Computed values

- strontium hafnium oxide (space group #62): PBEsol lattice constant a 5.766 angstrom, b-axis lattice constant 8.115 angstrom, cell parameter along the c axis 5.735 angstrom, mass per unit volume 7.775 g/cm3, mean nearest-neighbor separation 2.159 angstrom, avg. distance from Hf to its 6 NNs 2.071 angstrom [expt.: a = 4.069 Å (perovskite, pseudocubic cell, on the paper's own axes), density = 7.6 g/cm³ (orthorhombic perovskite)]
- Sr3Ca4 (space group Cm): PBEsol lattice constant a 6.942 angstrom, b-axis lattice constant 4.006 angstrom, cell parameter along the c axis 22.86 angstrom, mass per unit volume 2.221 g/cm3, mean nearest-neighbor separation 3.930 angstrom, avg. distance from Ca to its 12 NNs 3.969 angstrom
- disilicon dinitride oxide (space group #36), S$_{\mathrm{N}}$, 1/12 substitution: PBEsol lattice constant a 9.152 angstrom, b-axis lattice constant 5.495 angstrom, cell parameter along the c axis 4.899 angstrom, average distance from the dopant site to its 3 nearest neighbors 2.229 angstrom, change in average atomic volume 2.577 %
- V$_3$Ta$_3$B$_4$ (space group #10): r2SCAN lattice constant a 5.941 angstrom, b-axis lattice constant 3.173 angstrom, cell parameter along the c axis 5.982 angstrom, β (conventional cell) 90.26 degrees
- In$_{12}$Te$_{15}$Se (space group #160): r²SCAN+D3(BJ) lattice constant a 8.533 angstrom, cell parameter along the c axis 40.73 angstrom
- BiSbSe$_2$Te, sheet: PBEsol lattice constant a 4.136 angstrom, thickness d from the bottommost to the topmost atom 7.190 angstrom
- rhombohedral graphite (carbon): rev-vdW-DF2 lattice constant a 2.465 angstrom, cell parameter along the c axis 9.892 angstrom, mass per unit volume 2.299 g/cm3, mean nearest-neighbor separation 1.423 angstrom, mean interlayer d-spacing 3.297 angstrom [expt.: a = 2.46 Å (3R graphite); C (phase not stated): density = 3.51 g/cm³]
- CrCuGe$_2$O$_6$ (space group #146), Ti$_{\mathrm{Cr}}$, 1/4 substitution: PBE lattice constant a 5.032 angstrom, cell parameter along the c axis 14.07 angstrom, average distance from the dopant site to its 6 nearest neighbors 2.051 angstrom, change in average atomic volume 1.172 %
- ZnMgO$_2$ (space group #6), N$_{\mathrm{O}}$ (site 6 of 8), 6.25% N doping: PBE lattice constant a 5.685 angstrom, b-axis lattice constant 3.325 angstrom, cell parameter along the c axis 10.46 angstrom, average distance from the dopant site to its 4 nearest neighbors 2.025 angstrom, change in average atomic volume 0.631 %
- zinc-blende SnSi, As$_{\mathrm{Sn}}$, 1/16 substitution: PBEsol lattice constant a 5.979 angstrom, average distance from the dopant site to its 4 nearest neighbors 2.489 angstrom, change in average atomic volume -0.680 %
- PbCsI$_2$Br (space group #123): PBEsol lattice constant a 6.258 angstrom, cell parameter along the c axis 5.847 angstrom, mass per unit volume 4.886 g/cm3, mean nearest-neighbor separation 3.277 angstrom, avg. distance from I to its 2 NNs 3.129 angstrom
- Ga$_2$InScO$_6$ (space group #146): PBEsol lattice constant a 5.218 angstrom, cell parameter along the c axis 13.91 angstrom